Calculated properties

monoclinic HfO2 (P21/c), interstitial Fe, charge 0, spin 1, about C1 symmetry, nucleus: O with 1 Fe at 2.02 Å and 3 Hf at 2.11 to 2.17 Å, 2.02 Å from the atom with the most spin / r²SCAN on HSE06 geometries / quadrupole coupling eQVzz/h of ¹⁷O: -1.77 MHz / net spin on the atom (in its Voronoi cell): 0.027 electrons